A (110) slab of NbAlC in P4/nmm (8.9 Å thin film) was studied in GGA-PBEsol, where its density of electronic states g(E) within roughly 0.2 eV on either side of the Fermi level equals 0.532 states/eV per atom.